DFT results

formula, symmetry, system, method, remark, defect formation energy [eV]
tetragonal YZrN2, "P4/mmm, tetragonal", "neutral Zr-on-Y antisite, 32-atom cell, from the pure elements", PBEsol, -, -0.34
monoclinic RhAgP2O8, "C2/m, monoclinic", "neutral missing O atom (site 2 of 3), 36-atom cell, from the pure elements", PBEsol, -, 2.79
tetragonal Ca2PtPd3Si4, "P-4m2, tetragonal", "neutral Ca-on-Pd antisite (4-fold site), 40-atom cell, from the pure elements", r2SCAN+SOC, doubtful: it includes the strain energy of another functional's geometry, 1.82
orthorhombic WTiMo2Se8, "Imm2, orthorhombic", "neutral missing Mo atom, 24-atom cell, from the pure elements", MACE-MPA-0 (machine-learned potential), doubtful: it includes the strain energy of another functional's geometry, 3.95
tetragonal H4CuBO4Cl, "P4/n, tetragonal", "neutral missing B atom, 44-atom cell, from the pure elements", r2SCAN+D3(BJ), -, 10.39
Ca4AuZn, P4/mmm, "neutral Au vacancy, 24-atom cell, from the pure elements", r2SCAN+D3(BJ), -, 1.95
cubic Fr2AgF6, "Fm-3m, cubic", "neutral Cu in an interstitial position, 36-atom cell, from the pure elements", r2SCAN-L, doubtful: it includes the strain energy of another functional's geometry, -6.48
triclinic Y6Ge2As3Se, "P-1, triclinic", "neutral B in an interstitial position, 36-atom cell, from the pure elements", HSE06, doubtful: it includes the strain energy of another functional's geometry, 0.22
monoclinic Ca2HgBr6, "C2/m, monoclinic", "neutral Hg self-interstitial, 27-atom cell, from the pure elements", LDA, doubtful: it includes the strain energy of another functional's geometry, 0.64
trigonal Ca6RhPt, "P-31c, trigonal", "neutral Pt-on-Rh antisite, 32-atom cell, from the pure elements", PET-MAD-S 1.6 (machine-learned potential), -, -1.37
trigonal Mg3RhAl3Si2, "P31m, trigonal", "neutral B in an interstitial position, 54-atom cell, from the pure elements", LDA, doubtful: it includes the strain energy of another functional's geometry, 0.83
triclinic In6P3As2Sb, "P1, triclinic", "neutral Sb-on-P antisite (site 3 of 3), 36-atom cell, from the pure elements", r²SCAN, -, 0.33